Computed values

Task: estimate the PBE+U result for a neutral oxygen vacancy (site 6 of 6) in lead zirconium titanium oxide Pb3ZrTi2O9 (space group P4mm) (30-atom cell) (remark: doubtful).
Answer: net spin moment of the cell 0.223 μB and largest spin moment on one atom 0.638 μB

Task: estimate the PBE result for a substitutional phosphorus impurity at the oxygen site (next to 2 Ta) in barium scandium tantalum oxide Ba2ScTaO6 (space group Amm2) (8.33% P).
Answer: net spin moment of the cell 0.934 μB and largest spin moment on one atom 0.357 μB

Q: What does PBEsol give for a neutral Sc vacancy in Sc2AlN3 (space group I4/mmm) (30-atom cell) (remark: doubtful)?
A: The net spin moment of the cell is 0.392 μB and the largest spin moment on one atom is 0.075 μB.

Task: estimate the AM05 result for a substitutional carbon impurity at the nitrogen site in willemite-II N4Si3 (1 in 16).
Answer: net spin moment of the cell 1 μB and largest spin moment on one atom 0.334 μB

Q: What does LDA+U give for Ta substituting for W in WMoO6 (space group Pm) (1 in 4)?
A: The net spin moment of the cell is 1 μB and the largest spin moment on one atom is 0.550 μB.

Q: What does PBE give for a substitutional arsenic impurity at the selenium site (next to 2 Sn and 1 Zr) in S2Se2SnZr (space group Pm) (1 in 8) (remark: doubtful)?
A: The net spin moment of the cell is 0.189 μB and the largest spin moment on one atom is 0.099 μB.

Task: estimate the r²SCAN+rVV10 result for a substitutional calcium impurity at the sodium site in elpasolite Cs2F6InNa (1 in 4) (remark: doubtful).
Answer: net spin moment of the cell 0.407 μB and largest spin moment on one atom 0.049 μB

Task: estimate the r2SCAN result for a substitutional arsenic impurity at the oxygen site (next to 1 Ti) in barium zirconium titanium oxide Ba2ZrTiO6 (space group P4mm) (1 in 24).
Answer: net spin moment of the cell 1 μB and largest spin moment on one atom 0.323 μB

Task: estimate the r2SCAN result for a substitutional nitrogen impurity at the oxygen site in strontium calcium oxide SrCaO2 (space group R-3m) (1 in 14).
Answer: net spin moment of the cell 0.999 μB

Q: What does HSE06 give for a substitutional tellurium impurity at the iodine site (site 2 of 2) in β-BiI (1 in 12) (remark: doubtful)?
A: The net spin moment of the cell is 1 μB.

Task: estimate the B3LYP result for a neutral arsenic vacancy in As3In4Sb (space group P-43m) (32-atom cell).
Answer: net spin moment of the cell 1 μB and largest spin moment on one atom 0.040 μB

Q: What does r2SCAN give for a substitutional aluminum impurity at the carbon site in CO2 (space group P3_121) (1 in 18)?
A: The net spin moment of the cell is 1 μB and the largest spin moment on one atom is 0.093 μB.